{"formula": "In1 Pd8 Pt2", "sg": "C2/m", "xc": "r²SCAN", "interband ε2 (3 eV)": 10, "interband ε2 (5 eV)": 4.9}
{"formula": "MgMnPt4Ga2", "sg": "C2/m", "xc": "r²SCAN", "computed band gap with spin-orbit coupling [eV]": 0.00}
{"formula": "AgN2HO6", "sg": "C2/c", "xc": "r²SCAN+rVV10", "energy above hull [meV/atom]": 33, "cohesive energy [eV/atom]": 3.61, "density [g/cm³]": 3.48}
{"formula": "Cs2 O1 S2 Si1", "sg": "P-1", "xc": "r²SCAN+rVV10 shifted to the HSE06 gap", "refractive index at long wavelengths": 1.80, "electronic permittivity": 3.25, "refractive index at 589 nm": 1.84, "birefringence at long wavelengths": 0.136, "birefringence at 589 nm": 0.153, "Abbe number": 29}
{"formula": "BiVO4", "sg": "C2", "xc": "r²SCAN", "energy of formation [eV per atom]": -2.06}
{"formula": "Ba2SrGa2Sn2", "sg": "Immm", "xc": "r²SCAN", "mean Bader charge (Ba) [e]": 1.16, "mean Bader charge (Sr) [e]": 1.39, "mean Bader charge (Ga) [e]": -0.60, "mean Bader charge (Sn) [e]": -1.26}
{"formula": "Ga3 Pt5", "sg": "Pbam", "xc": "r²SCAN", "states at the Fermi level [per eV per atom]": 0.29}
{"formula": "B1 Mg1 Sc1", "sg": "R-3m", "xc": "r²SCAN", "unscreened plasma energy of free electrons [eV]": 4.78, "least unscreened plasma energy over polarisations [eV]": 2.81, "lowest plasmon [eV]": 15.47, "plasmonic quality −ε1/ε2 at 633 nm": 0.40, "sunlight absorbed by an opaque piece [%]": 34, "daylight through a 10 nm film [%]": 29}
{"formula": "Cu1 Ga4 Ir3 Sr2", "sg": "P-4m2", "xc": "r²SCAN", "elastic constant (C11) [GPa]": 156, "elastic constant (C12) [GPa]": 65.1, "elastic constant (C13) [GPa]": 103, "elastic constant (C33) [GPa]": 155, "elastic constant (C44) [GPa]": 36.9, "elastic constant (C66) [GPa]": 15.8}
{"formula": "L21 Ni2MnIn", "xc": "r²SCAN", "wavelength (dip in reflectance) [nm]": 440, "reflectance (dip in reflectance) [%]": 35}
{"formula": "Lu4Ru7Ge6", "sg": "Im-3m", "xc": "r²SCAN", "field gradient Vzz (Lu) [×10²¹ V/m²]": 26.6, "field gradient's asymmetry (Lu)": 0.00, "quadrupole coupling size (Lu) [MHz]": 2246, "highest NQR line (Lu) [MHz]": 481, "field gradient Vzz (Ge) [×10²¹ V/m²]": 2.56, "field gradient's asymmetry (Ge)": 0.00}
{"formula": "Au2 Bi1 Pd1", "sg": "P4/mmm", "xc": "r²SCAN", "colour CIELAB (L*)": 82, "colour CIELAB (a*)": 0.00, "colour CIELAB (b*)": 4, "colour CIELAB (C*)": 4}
{"formula": "Rb2NaTiOF5", "sg": "I4mm", "xc": "r²SCAN", "energy above hull [meV/atom]": 0.0, "cohesive energy [eV/atom]": 4.76, "density [g/cm³]": 3.86}
{"formula": "Y2CuN", "sg": "Cmcm", "xc": "r²SCAN", "interband ε2 (3 eV)": 8.6, "interband ε2 (5 eV)": 6.6}
{"formula": "Mn3 Si1 Ta2", "sg": "P6_3/mmc", "xc": "r²SCAN", "sizes of spin moments (with spin-orbit coupling, Mn) [μB]": 2.00}
{"formula": "C7H9Cl4Hg2NO", "sg": "P-1", "xc": "r²SCAN+rVV10", "electrons per atom (filled shells, N 2p)": 3.6, "band centre from the valence band top (filled shells, N 2p) [eV]": -4.81, "electrons per atom (filled shells, H 1s)": 0.7, "band centre from the valence band top (filled shells, H 1s) [eV]": -5.18, "electrons per atom (filled shells, Hg 5d)": 9.9, "band centre from the valence band top (filled shells, Hg 5d) [eV]": -5.18}
{"formula": "As1 Pd2 Se3", "sg": "C2/m", "xc": "r²SCAN", "colour CIELAB (L*)": 84, "colour CIELAB (a*)": 0.00, "colour CIELAB (b*)": 2, "colour CIELAB (C*)": 2}
{"formula": "Ba5 P9", "sg": "Fdd2", "xc": "r²SCAN+rVV10", "bulk modulus [GPa]": 44}
{"formula": "VS2", "sg": "R-3m", "xc": "r²SCAN+rVV10", "nearest neighbours (V–S) [Å]": 2.35}
{"formula": "C7H12ClNO3S", "sg": "P-1", "xc": "r²SCAN+rVV10 shifted to the HSE06 gap", "refractive index at 589 nm (at 5° from a)": 1.57, "refractive index at 589 nm (at 24° from b)": 1.85, "refractive index at 589 nm (at 12° from c)": 1.90}
{"formula": "Li4 Mn1 Se8 U3", "sg": "R-3m", "xc": "r²SCAN", "volume [Å³ per atom]": 23.3}
{"formula": "La1 Pd1 Pt4", "sg": "F-43m", "xc": "r²SCAN", "states at Fermi level with spin-orbit coupling [per eV per atom]": 0.37}
{"formula": "Ca1 N6 Y3 Zr2", "sg": "C2/m", "xc": "r²SCAN", "remark": "metallic, and in good metals electrons carry most of the heat", "bulk over shear modulus": 1.34, "longitudinal sound speed [km/s]": 7.93, "transverse sound speed [km/s]": 4.85, "mean sound speed [km/s]": 5.35, "Debye temperature [K]": 667, "minimum lattice thermal conductivity [W/(m K)]": 1.7}
{"formula": "As1 Cr1 Se4", "sg": "C2/m", "xc": "r²SCAN+rVV10", "elastic constant (C44) [GPa]": 42.6, "elastic constant (C55) [GPa]": 21.5, "elastic constant (C66) [GPa]": 11.9, "elastic constant (C15) [GPa]": -15.2, "elastic constant (C25) [GPa]": -4.1, "elastic constant (C35) [GPa]": -29.7}
{"formula": "La6 P5 Se1", "sg": "C2/m", "xc": "r²SCAN+rVV10", "band centre from the Fermi level (filled shells, Se 4p) [eV]": -3.82}
{"formula": "In4 Mg7 Sn1", "sg": "P-3m1", "xc": "r²SCAN", "states at the Fermi level [per eV per atom]": 0.39}
{"formula": "Bi3 F1 O4", "sg": "C2/c", "xc": "r²SCAN shifted to the HSE06 gap", "refractive index at 589 nm (along b)": 2.22, "refractive index at 589 nm (at 15° from a)": 2.25, "refractive index at 589 nm (at 25° from c)": 2.30}
{"formula": "At1 H4 P1", "sg": "P4/nmm", "xc": "r²SCAN shifted to the HSE06 gap+SOC", "onset of direct absorption at 1 per μm [eV]": 3.36, "computed onset above band gap [eV]": 0.06, "onset of direct absorption at 10 per μm [eV]": 3.71, "direct absorption at 589 nm [per μm]": 0.00, "efficiency of an ideal solar cell 0.5 μm thick by direct absorption [%]": 1.9}
{"formula": "K2SiO2S", "sg": "P-1", "xc": "r²SCAN", "r2SCAN gap without the coupling [eV]": 4.14}
{"formula": "Li4 Pu1 Te8 Y3", "sg": "R-3m", "xc": "r²SCAN+rVV10", "energy of formation [eV per atom]": -1.48}
{"formula": "Li3Ni2CoO6", "sg": "C2/m", "xc": "r²SCAN+U", "mean Bader charge (Li) [e]": 0.90, "mean Bader charge (Ni) [e]": 1.43, "mean Bader charge (Co) [e]": 1.49, "mean Bader charge (O) [e]": -1.18}
{"formula": "CoNi3Ga4", "sg": "I4/mmm", "xc": "r²SCAN", "resistivity times mean free path along worst axis [×10⁻¹⁶ Ω m²]": 23.7}